Simulation summary

Q: What does BEEF-vdW give for Ca$_2$WO$_5$ (001) (C2, No. 5) (16.1 Å film)?
A: The electron affinity χ is 2.06 eV.

Q: What does r²SCAN+D3(BJ) give for a freestanding sheet of SbSeCl (P3m1, No. 156) (3 layers) (remark: doubtful)?
A: The electron affinity χ is 4.35 eV.

Task: estimate the r2SCAN result for the (11-20) surface of Mg2STe (R3m) (10.6 Å film).
Answer: electron affinity χ 2.98 eV

Q: What does r²SCAN+D3(BJ)-ATM give for Hg$_3$S$_2$Se (010) (Cc, No. 9) (6.3 Å film)?
A: The electron affinity χ is 4.57 eV.

Q: What does N12-SX give for the (110) Al1 Cl6 Fr2 K1 surface (Fm3̄m, No. 225) (7.5-Å-thick slab)?
A: The electron affinity χ is 1.80 eV.

Task: estimate the PBE0@PBE result for a sheet of In4Se3S (remark: doubtful).
Answer: electron affinity χ 3.83 eV

Q: What does r2SCAN give for the (010) surface of TiWO5 (Cm) (3.8 Å film)?
A: The electron affinity χ is 4.14 eV.

Q: What does PBEsol give for a neutral Sn vacancy in a sheet of Sn$_2$HfF$_8$ (33-atom cell)?
A: The electron affinity χ is 3.39 eV.

Task: estimate the HSE06 result for a freestanding sheet of W$_2$SeTe$_3$ (remark: doubtful).
Answer: electron affinity χ 3.68 eV

Q: What does HSE06 give for Ce$_2$N$_2$Se (11$\bar{2}$0) (P$\bar{3}$m1, No. 164) (5.8 Å film)?
A: The electron affinity χ is 2.57 eV.

Task: estimate the PBEsol result for RbAgF$_2$ (10$\bar{1}$0) (R$\bar{3}$m, No. 166) (4.7 Å film).
Answer: electron affinity χ 2.49 eV

Task: estimate the HSE06 result for BeZnTe$_2$ (010) (Pmc2$_1$, No. 26) (7.1 Å film).
Answer: electron affinity χ 2.83 eV